First-principles data

According to rev-vdW-DF2, the reaction CH3CH2OH* → CH3CH2O* + H* on Ru(0001) precovered with 4.9 C2H5 per nm² (1.02 nm² cell) (remark: this method missed its lab check on clean surfaces' barriers; the layer has a lower arrangement that the search missed; the layer rearranges into a lower form than its reference; the search may have missed a lower arrangement of the layer; any barrier to entering the layer is left out) has an energy of the transition state relative to the gas-phase reactant of -0.17 eV.
According to RPBE//rev-vdW-DF2, the reaction CH4* → CH3* + H* on Si-terminated tetragonal MoSi2(112) precovered with 6.5 CH3 per nm² (cell cross-section 1.24 nm^2) (remark: the layer has a lower arrangement that the search missed; the surface itself rearranges; may include a further rebuilding of the surface) has an energy of the transition state relative to the gas-phase reactant of 2.70 eV and an energy of the transition state less that on the clean surface, both relative to the gas of 1.05 eV.
At the rev-vdW-DF2 level, the reaction Ir(EtCp)(chd)* → Ir(cyclo[CH2CHCHCHCHCH])(EtCp)* + H* on Ir(111) precovered with 1.2 (EtCp) per nm² (1.61 nm² cell, chd: 1,3-cyclohexadiene) (remark: this method missed its lab check on clean surfaces' barriers; any barrier to entering the layer is left out) shows an energy of the transition state relative to the gas-phase reactant of -0.32 eV.
According to RPBE//rev-vdW-DF2, the reaction Rh(CH2CHCH2)(CO)2* → Rh(CH2CHCH2)(CO)* + CO* on Al/Rh-terminated RhAl(110) precovered with 5.9 CH3 per nm² (1.01 nm² cell) (remark: the saddle has no imaginary mode on a rigid slab) has an energy of the transition state relative to the gas-phase reactant of 0.54 eV and an energy of the transition state less that on the clean surface, both relative to the gas of 1.80 eV.
According to rev-vdW-DF2, the reaction SiF$_{4}$* → SiF$_{3}$* + F* on Ru/Si-terminated CsCl-type RuSi(110) precovered with 12.3 F per nm² (cell cross-section 0.97 nm^2) (remark: this method missed its lab check on clean surfaces' barriers; the layer has a lower arrangement that the search missed; the surface itself rearranges; counts from the reactant's rearranged layer; may include a further rebuilding of the surface) has an energy of the transition state relative to the gas-phase reactant of 1.74 eV.
According to RPBE//rev-vdW-DF2, the reaction H2* → 2 H* on Si-terminated PtSi(011) (axes b < a < c) precovered with 11.4 F per nm² (cell cross-section 1.58 nm^2) (remark: the layer has a lower arrangement that the search missed; the surface itself rearranges; counts from the reactant's rearranged layer; the search may have missed a lower arrangement of the layer; may include a further rebuilding of the surface; the layer is metastable) has an energy of the transition state relative to the gas-phase reactant of 1.74 eV.
At the rev-vdW-DF2 level, SiH$_{2}$I$_{2}$(ads) → SiH$_{2}$I(ads) + I(ads) on Mo$_{3}$Si(110) (Si termination, O precoverage 17.0 nm⁻²) (cell cross-section 1.35 nm^2) (remark: this method missed its lab check on clean surfaces' barriers; the layer has a lower arrangement that the search missed; the surface itself rearranges; counts from the reactant's rearranged layer; the top may be too high, as its layer is in a higher form than the reactant's; the search may have missed a lower arrangement of the layer; may include a further rebuilding of the surface; any barrier to entering the layer is left out; only an estimate, as no saddle converged) shows an energy of the transition state relative to the gas-phase reactant of 0.09 eV.
According to r²SCAN+rVV10//rev-vdW-DF2, HCOOH* dissociation into CHOH* + O* on the Rh(211) surface at an acac coverage of 1.7 nm⁻² (1.78 nm² cell, acac: acetylacetonate) (remark: the same calculation in rev-vdW-DF2 missed its lab check on clean surfaces' barriers; any barrier to entering the layer is left out; the slab's lower magnetic state isn't used) has an energy of the transition state relative to the gas-phase reactant of -0.14 eV.
At the RPBE//rev-vdW-DF2 level, NbCl$_{5}$(ads) → NbCl$_{4}$(ads) + Cl(ads) on NbSi$_{2}$(10$\bar{1}$2) (Si termination, H precoverage 9.8 nm⁻²) (cell cross-section 1.53 nm^2) (remark: the surface itself rearranges; the layer rearranges into a higher form than its reference, and a lower one may exist) shows an energy of the transition state relative to the gas-phase reactant of 0.78 eV and an energy of the transition state less that on the clean surface, both relative to the gas of 1.31 eV.
At the r²SCAN+rVV10//rev-vdW-DF2 level, the reaction AlH3(N(CH3)3)* → AlH2(N(CH3)3)* + H* on Al-terminated RuAl(100) precovered with 2.5 (EtCp) per nm² (cell cross-section 1.61 nm^2) (remark: the same calculation in rev-vdW-DF2 missed its lab check on clean surfaces' barriers; the layer rearranges into a higher form than its reference, and a lower one may exist; the search may have missed a lower arrangement of the layer; any barrier to entering the layer is left out) shows an energy of the transition state relative to the gas-phase reactant of -0.39 eV.
According to rev-vdW-DF2, the reaction Ti(N(CH3)2)3(Cp)* → Ti(cyclo[CCHCHCHCH])(N(CH3)2)3* + H* on Si-terminated C54-TiSi2(111) precovered with 7.7 CH3 per nm² (1.82 nm² cell) (remark: this method missed its lab check on clean surfaces' barriers; the barrier may be too high, as the path starts above the reactants' lowest state; the surface itself rearranges; the layer rearranges into a higher form than its reference, and a lower one may exist) has an energy of the transition state relative to the gas-phase reactant of 2.20 eV.
According to RPBE//rev-vdW-DF2, the elementary step SiH$_{2}$I$_{2}$* → SiH$_{2}$I* + I* on the Si termination of tetragonal WSi$_{2}$(112) at 6.4 nm⁻² Br precoverage (cell cross-section 1.24 nm^2) (remark: the layer has a lower arrangement that the search missed; the surface itself rearranges; the layer rearranges into a higher form than its reference, and a lower one may exist) has an energy of the transition state relative to the gas-phase reactant of 3.20 eV.
According to optB88-vdW//rev-vdW-DF2, the elementary reaction Mo(C$_{6}$H$_{6}$)$_{2}$(ads) → Mo(cyclo[CCHCHCHCHCH])(C$_{6}$H$_{6}$)(ads) + H(ads) on Mo(321) bearing 6.6 pre-adsorbed CO per nm² (cell cross-section 1.67 nm^2) (remark: the same calculation in rev-vdW-DF2 missed its lab check on clean surfaces' barriers) has an energy of the transition state relative to the gas-phase reactant of -2.52 eV.
At the RPBE//rev-vdW-DF2 level, the reaction Cu(P(CH3)3)(Cp)* → Cu(P(CH3)3)* + (Cp)* on Al-terminated θ-CuAl2(001) precovered with 16.4 H per nm² (cell cross-section 1.83 nm^2) (remark: the saddle has no imaginary mode on a rigid slab; the surface itself rearranges; may include a further rebuilding of the surface; any barrier to entering the layer is left out; the top lies below the separated reactants or products) shows an energy of the transition state relative to the gas-phase reactant of 0.43 eV.
At the RPBE//rev-vdW-DF2 level, the reaction Co(tmeda)Cl2* → CoCl2* + tmeda* on Co/Si-terminated CoSi(100) precovered with 10.2 H per nm² (1.56 nm² cell, tmeda: tetramethylethylenediamine) (remark: the barrier may be too high, as the path starts above the reactants' lowest state; only an estimate, as no saddle converged; the top lies below the separated reactants or products) shows an energy of the transition state relative to the gas-phase reactant of 0.70 eV.
According to RPBE//rev-vdW-DF2, the reaction RhCl(CO)2* → Rh(CO)2* + Cl* on Si-terminated MnP-type RhSi(011) (axes b < a < c) precovered with 7.6 I per nm² (1.58 nm² cell) (remark: any barrier to entering the layer is left out; the saddle is mainly another motion than the bond's breaking) has an energy of the transition state relative to the gas-phase reactant of 1.16 eV.
According to r²SCAN+rVV10//rev-vdW-DF2, the reaction SiH3Cl* → SiH2Cl* + H* on Si-terminated NiSi2(111) precovered with 5.2 CH2CHCH2 per nm² (1.15 nm² cell) (remark: the same calculation in rev-vdW-DF2 missed its lab check on clean surfaces' barriers; the layer has a lower arrangement that the search missed; the surface itself rearranges; the layer rearranges into a higher form than its reference, and a lower one may exist; the search may have missed a lower arrangement of the layer) has an energy of the transition state relative to the gas-phase reactant of 0.94 eV and an energy of the transition state less that on the clean surface, both relative to the gas of 0.67 eV.
At the r²SCAN+rVV10//rev-vdW-DF2 level, dissociation of adsorbed SiH$_{3}$N(CH$_{3}$)$_{2}$ into SiH$_{2}$N(CH$_{3}$)$_{2}$* and H* on Si-terminated CoSi$_{2}$(111) bearing 3.4 acetylacetonate per nm² (1.49 nm² cell, acac: acetylacetonate) (remark: the same calculation in rev-vdW-DF2 missed its lab check on clean surfaces' barriers; the layer has a lower arrangement that the search missed; the surface itself rearranges; counts from the reactant's rearranged layer; the top may be too high, as its layer is in a higher form than the reactant's) shows an energy of the transition state relative to the gas-phase reactant of 1.18 eV.
At the RPBE//rev-vdW-DF2 level, Si$_{2}$H$_{6}$* → SiH$_{3}$SiH$_{2}$* + H* on Si-terminated IrSi(011) (b < a < c) with 5.1 F nm⁻² preadsorbed (cell cross-section 1.57 nm^2) (remark: any barrier to entering the layer is left out) shows an energy of the transition state relative to the gas-phase reactant of 0.45 eV.
At the rev-vdW-DF2 level, the surface step SiHCl$_{3}$* → SiCl$_{3}$* + H* on the Ni termination of δ-Ni$_{2}$Si(100) (cell axes b < a < c) covered beforehand with 5.7 CO per nm² (cell cross-section 1.05 nm^2) (remark: this method missed its lab check on clean surfaces' barriers; the layer rearranges into a higher form than its reference, and a lower one may exist) shows an energy of the transition state relative to the gas-phase reactant of -0.46 eV and an energy of the transition state less that on the clean surface, both relative to the gas of 1.07 eV.
According to RPBE//rev-vdW-DF2, the elementary step POF$_{3}$* + * → PF$_{2}$O* + F* on Pt(111) (remark: the saddle is mainly another motion than the bond's breaking) has an energy of the transition state relative to the gas-phase reactant of 1.36 eV.